Simulation summary

BiSb3Te6 (C2/c, no. 15) / GAM (remark: doubtful: it includes the strain energy of another functional's geometry) / formation energy: 0.20 eV/atom
K3Rb3H4F2 (C2, no. 5) / r2SCAN+D3(BJ)-ATM+SOC / formation energy: -1.17 eV/atom